dangling bond of Si3≡C• type near the SiO<sub>2</sub> interface with both polar faces of 4H-SiC (model 3), 0.8 Å into the 4H-SiC from interface 2, the C face, (000-1), of 4H-SiC against SiO2, total charge 0, reaction: C• + H2 → C-H + H by LC-ωPBE + transition-state theory with a kT/h prefactor (remark: one path at one site in one model; the same calculation in HSE06 missed its lab check) => log10(k<sub>f</sub>/s⁻¹) with zero-point energy correction at 125 °C 5.8, log10(k<sub>f</sub>/s⁻¹) with zero-point energy correction at 400 °C 8.9, log10 of the ZPE-corrected reverse rate constant in s⁻¹ at 125 °C 4.9, log10 of the ZPE-corrected reverse rate constant in s⁻¹ at 400 °C 8.4
O vacancy near the Si(001)/SiO<sub>2</sub> boundary (model no. 2), 5.0 Å into the amorphous SiO2 from interface 1, total charge 0, reaction: Si-Si + H2O → Si-OH + H-Si by HISS + transition-state theory with a kT/h prefactor (remark: one path at one site in one model; may include a change elsewhere in the stack; not checked against measurements) => log10(k<sub>f</sub>/s⁻¹) with zero-point energy correction at 125 °C -3.8, log10(k<sub>f</sub>/s⁻¹) with zero-point energy correction at 400 °C 3.3, log10 of the ZPE-corrected reverse rate constant in s⁻¹ at 125 °C -29.8, log10 of the ZPE-corrected reverse rate constant in s⁻¹ at 400 °C -12.1
a regular Si-Si bond near the interface of Si4O5N2 on Si(001), 0.1 Å into the amorphous Si4O5N2 from interface 2, total charge 0, reaction: Si-Si + HF → Si-F + H-Si by HSE06 + transition-state theory with a kT/h prefactor (remark: one path at one site in one model; the reactants have a lower arrangement; not checked against measurements) => log10(k<sub>f</sub>/s⁻¹) with zero-point energy correction at 125 °C -5.0, log10(k<sub>f</sub>/s⁻¹) with zero-point energy correction at 400 °C 2.6
vacant O site near the boundary between non-crystalline SiO<sub>2</sub> and non-crystalline InGaZnO<sub>4</sub> (model 2), 0.5 Å into the amorphous SiO2 from interface 2, total charge +2, reaction: H in the O vacancy + H on a nearby anion → the vacancy + H2 by HSE06 + transition-state theory with a kT/h prefactor (remark: one path at one site in one model; the reactants have a lower arrangement; not checked against measurements) => log10(k<sub>f</sub>/s⁻¹) with zero-point energy correction at 125 °C 10.9, log10(k<sub>f</sub>/s⁻¹) with zero-point energy correction at 400 °C 11.9
SiO<sub>2</sub>/Si<sub>0.75</sub>Ge<sub>0.25</sub>(001) strained to Si, Si dangling bond (backed by two Si and one Ge, a centre of the Pb family) near the interface, 0.9 Å into the Si0.75Ge0.25 from interface 1, total charge 0, reaction: Si• + HF → Si-F + H by HISS + transition-state theory with a kT/h prefactor (remark: one path at one site in one model; the released atom ends up bonded, not free; not checked against measurements) => log10(k<sub>f</sub>/s⁻¹) with zero-point energy correction at 125 °C -5.9, log10(k<sub>f</sub>/s⁻¹) with zero-point energy correction at 400 °C 2.0
V_O near the a-HfO<sub>2</sub>/a-InGaZn<sub>4</sub>O<sub>7</sub> interface, 2.9 Å into the amorphous InGaZn4O7 from interface 2, total charge 0, reaction: the O vacancy + H2 → 2 H on its cations by RPBE + transition-state theory with a kT/h prefactor (remark: one path at one site in one model; the reactants have a lower arrangement; not checked against measurements) => log10(k<sub>f</sub>/s⁻¹) with zero-point energy correction at 125 °C 9.3, log10(k<sub>f</sub>/s⁻¹) with zero-point energy correction at 400 °C 11.0
a Ge dangling bond (backed by three Ge) near the interface of GeO2 on Ge(001), 1.5 Å into the Ge from interface 2, total charge +1, reaction: Ge-H → bare Ge + H in a nearby bond by HISS + transition-state theory with a kT/h prefactor (remark: one path at one site in one model; more than one step, with one saddle converged; a carrier stays in the bands, so the reacting atoms have another charge; not checked against measurements) => log10(k<sub>f</sub>/s⁻¹) with zero-point energy correction at 125 °C -11.9, log10(k<sub>f</sub>/s⁻¹) with zero-point energy correction at 400 °C -1.5
regular Si-N bond near the interface of Si3N4 on the polar faces of GaN, 1.1 Å into the amorphous Si3N4 from interface 2, the N face, (000-1), of GaN against Si3N4, total charge 0, reaction: Si-N + H2 → Si-H + H-N by r²SCAN + transition-state theory with a kT/h prefactor (remark: one path at one site in one model; the bonds that change differ from those named; not checked against measurements) => log10(k<sub>f</sub>/s⁻¹) with zero-point energy correction at 125 °C -17.9, log10(k<sub>f</sub>/s⁻¹) with zero-point energy correction at 400 °C -5.1, log10 of the ZPE-corrected reverse rate constant in s⁻¹ at 125 °C -14.3, log10 of the ZPE-corrected reverse rate constant in s⁻¹ at 400 °C -2.9
N dangling bond bonded to two Si, close to the interface of Si<sub>3</sub>N<sub>4</sub> on (001) Si, 0.5 Å into the amorphous Si3N4 from interface 2, total charge 0, reaction: N• + H2 → N-H + H by HSE06 + transition-state theory with a kT/h prefactor (remark: one path at one site in one model; the released atom ends up bonded, not free; a carrier stays in the bands, so the reacting atoms have another charge; not checked against measurements) => log10(k<sub>f</sub>/s⁻¹) with zero-point energy correction at 125 °C 10.6, log10(k<sub>f</sub>/s⁻¹) with zero-point energy correction at 400 °C 11.8, log10 of the ZPE-corrected reverse rate constant in s⁻¹ at 125 °C -6.3, log10 of the ZPE-corrected reverse rate constant in s⁻¹ at 400 °C 1.8
a Si dangling bond (backed by two Si and one O) near the interface of HfO2 on Si(001), 0.4 Å into the Si from interface 1, the upper (001) face of Si against HfO2, total charge 0, reaction: Si• + H2 → Si-H + H by r²SCAN + transition-state theory with a kT/h prefactor (remark: one path at one site in one model; the released atom ends up bonded, not free; the same calculation in HSE06 missed its lab check) => log10(k<sub>f</sub>/s⁻¹) with zero-point energy correction at 125 °C 5.5, log10(k<sub>f</sub>/s⁻¹) with zero-point energy correction at 400 °C 8.8
V_O near the a-Al<sub>2</sub>O<sub>3</sub>/a-In<sub>3</sub>GaZn<sub>2</sub>O<sub>8</sub> interface, 0.6 Å into the amorphous In3GaZn2O8 from interface 2, total charge 0, reaction: the O vacancy + H2 → 2 H on its cations by HISS + transition-state theory with a kT/h prefactor (remark: one path at one site in one model; an end point may not be fully relaxed; not checked against measurements) => log10(k<sub>f</sub>/s⁻¹) with zero-point energy correction at 125 °C 5.0, log10(k<sub>f</sub>/s⁻¹) with zero-point energy correction at 400 °C 8.4
an O vacancy near the interface of amorphous HfO2 on amorphous InGaZnO4, 0.0 Å into the amorphous HfO2 from interface 1, total charge +2, reaction: H in the O vacancy + H on a nearby anion → the vacancy + H2 by r²SCAN + transition-state theory with a kT/h prefactor (remark: one path at one site in one model; may include a change elsewhere in the stack; not checked against measurements) => log10(k<sub>f</sub>/s⁻¹) with zero-point energy correction at 125 °C -0.6, log10(k<sub>f</sub>/s⁻¹) with zero-point energy correction at 400 °C 5.2